DFT results

m-HfO₂, La(Hf)-S(O) associate by HSE (remark: the host may rearrange around La_Hf–S_O(+3); a level of La_Hf–S_O may be missing) → net spin moment (charge +3) 0 μB